Computed values

Crystal; Case; Theory; Remark; Result
amorphous HfO2 with 6.7 OH per nm²; (dimethylamino)dimethyl(octyl)silane adsorbed, 2.39 nm² cell; ωB97M-V//r2SCAN+rVV10; "not checked against measurements; includes a rearrangement of the surface; one patch of a glass that a learned potential made"; adsorption energy for molecular (undissociated) adsorption, negative if favorable -1.87 eV
bare Cu(111); "reaction HfCl4 → HfCl3* + Cl* at a full inhibitor layer of CF3C2H4SH (bound by CF3C2H4SH → C3H4SF3* + ½ H2; 6.1 per nm²), 1.48 nm² cell, gas at 10 Pa"; transition-state theory on rev-vdW-DF2//r2SCAN+rVV10; "not checked against measurements; a higher saddle may lie on the way; a surface atom is drawn up, over an unknown barrier; an unconfirmed saddle; with estimated vibrations"; log10 of the surface reaction rate constant relative to the adsorbed state, k in s⁻¹, T = 250 °C -18.5
bare TiN(100); inhibitor layer of benzaldehyde (bound by benzaldehyde → benzaldehyde*), 1.78 nm² cell; rev-vdW-DF2//r2SCAN+rVV10; r2SCAN+rVV10 missed its lab check on layers' densities and losses; reaction energy per molecule for raising the grafting density from 0 to 0.6 nm⁻² -1.60 eV
amorphous Si3N4 with surface densities of 4.3 NH2 and 4.3 NH per nm²; reaction NH2* + OctPO3H2 → C8H18O3P* + NH3 (OctPO3H2 = octylphosphonic acid), 2.33 nm² cell; r2SCAN+rVV10; "one patch of a glass that a learned potential made; the slab has a lower form"; ZPE correction to the transition-state energy, relative to the separated reactants 0.15 eV
bare Ru(0001); "RuO4 adsorbed on a full inhibitor layer of butyltrihydroxysilane (bound by Si(nBu)(OH)3 → SiC4H11O3* + ½ H2; 5.1 per nm²), 1.57 nm² cell"; r2SCAN+rVV10; "not checked against measurements; the adsorbed precursor is ionized, so this holds only at about one per cell"; adsorption energy for molecular (undissociated) adsorption, negative if favorable -1.00 eV
bare W(110) slab; "H2O adsorbed on a full inhibitor layer of 1-hexyne (bound by BuCCH → C6H9* + ½ H2; 5.4 per nm²), 1.48 nm² cell"; transition-state theory on r2SCAN+rVV10; this method missed its lab check on layers' densities and losses; "Arrhenius desorption activation energy of the intact molecule at 250 °C 0.36 eV; log10 of the frequency factor for molecular desorption in s⁻¹ at 250 °C 14.9; base-10 logarithm of the rate constant for desorption of the intact molecule in s⁻¹ at 150 °C 10.7; base-10 logarithm of the rate constant for desorption of the intact molecule in s⁻¹ at 250 °C 11.5; base-10 logarithm of the rate constant for desorption of the intact molecule in s⁻¹ at 350 °C 12.0; base-10 logarithm of the rate constant for desorption of the intact molecule in s⁻¹ at 450 °C 12.4"
bare Mo(110); "reaction CHO2* + H2 → HCOOH + H* at a full inhibitor layer of HCOOH (bound by HCOOH → CHO2* + ½ H2; 7.2 per nm²), 1.54 nm² cell"; r2SCAN+rVV10; this method missed its lab check on layers' densities and losses; "reaction energy with the products still adsorbed, referenced to the separated reactants 0.46 eV; ΔE_r for non-interacting reactants going to non-interacting products 1.76 eV; reaction energy for desorption of the gaseous product 1.29 eV"
amorphous Al2O3 film surface with an areal OH density of 7.2/nm²; "reaction C4H10O3P* + H2O → BuPO3H2 + OH* at a full inhibitor layer of butylphosphonic acid (bound by BuPO3H2 + OH* → PC4H10O3* + H2O; 5.4 per nm²), 1.11 nm² cell"; HSE06-D3(BJ)//r2SCAN+rVV10; "r2SCAN+rVV10 missed its lab check on layers' densities and losses; one patch of a glass that a learned potential made; the reference surface relaxed to a lower form; the slab has a lower form"; "ΔE‡ (from the adsorbed state) 1.03 eV; apparent activation energy relative to the separated reactants 0.69 eV"